| Formula | Symmetry | System | Functional | Remark | Result |
|---|---|---|---|---|---|
| Cs5AgO2Te | P4/mmm, No. 123 | neutral Te-on-Ag antisite defect (Te_Ag), 36 atoms per supercell | hybrid DFT (HSE06) | - | calculated widest DOS gap near the Fermi level E_F 1.097 eV; calculated energy gap between occupied and unoccupied states 1.025 eV; net magnetic moment of the simulation cell (spin only) 1 μ_B; maximum site-projected spin moment 0.265 μ_B |
| ordered Nb3Al0.5Ga0.5 | Pm-3, No. 200 | - | HISS | - | volume 17 Å3/atom |
| ordered W0.25Mo0.75Se1.5Te0.5 | P-6m2, No. 187 | Sb dopant on a Te site (Sb_Te), substituted fraction x = 1/6 | rVV10 | - | substitution energy 0.9 eV |
| Y5Fe2 | C2/c | - | vdW-DF2 | - | electronic density of states near the Fermi level (within about 0.4 eV) 1.083 states/eV per atom |
| CrIrCo2(001) surface | Cmcm, No. 63 | 8.0 Å thick | DFT-PBEsol | doubtful | electronic density of states near the Fermi level (within about 0.2 eV) 1.100 states/eV per atom; degree of spin polarisation around E_F -39.09 %; maximum site-projected spin moment 1.852 μ_B |
| AgCu3In(001) surface | P-1, No. 2 | 18.2 Å thick | DFT-PBEsol | - | average nearest-neighbor distance 2.559 Å; film thickness (nucleus to nucleus) 17.07 Å; minimum nearest-neighbour distance 2.402 Å |
| ordered PbS0.2Se0.6Te0.2(100) surface | I4mm, No. 107 | 6.5 Å thick | hybrid DFT (HSE06) | - | IP 4.8 eV |
| ordered Ga0.4Al0.6P0.8As0.2 | Imm2, No. 44 | neutral As-on-Al antisite defect (As_Al) (site 2 of 3), 30 atoms per supercell | hybrid DFT (HSE06) | doubtful | calculated energy gap between occupied and unoccupied states 0.766 eV |
| TiV2(110) surface | I4/mmm, No. 139 | 10.7 Å thick | hybrid DFT (HSE06) | doubtful: it includes the strain energy of another functional's geometry | surface energy γ 2.4 J/m2 |
| CaCu3S3 | R-3, No. 148 | Sr dopant on a Ca site (Sr_Ca), substituted fraction x = 1/8 | DFT-PBEsol | - | substitution energy 0.1 eV |
| WPt4 | I4/m, No. 87 | - | DFT (r2SCAN) | - | E_form -0.3 eV per atom |
| Cd5ZnS5Te | Cm, No. 8 | neutral vacancy on the S sublattice (V_S) (site 5 of 5), 36 atoms per supercell | DFT (r2SCAN) | - | average displacement of first-nearest-neighbor atoms away from the defect site -0.023 Å; displacement d_max of the most displaced host atom 0.831 Å |
| Ni2AuSe3 | P-3m1, No. 164 | Pd dopant on a Ni site (Pd_Ni) (6-fold site), substituted fraction x = 1/12 | SG4 | - | electronic density of states near the Fermi level (within about 0.4 eV) 0.391 states/eV per atom |
| TiVCrMn(110) surface | P4mm, No. 99 | 10.2 Å thick | HSE12s | - | vacuum work function 4.8 eV |
| Ag3Zn4Al4 | P-1 | (100) surface, 14.1 Å film | HSEsol | - | electronic density of states near the Fermi level (within about 0.2 eV) 0.248 states/eV per atom |
| Ir2BiO6 | P-31m | (11-20) surface, 10.6 Å film | hybrid DFT (HSE06) | not the ground state; doubtful | calculated band gap 0.4 eV |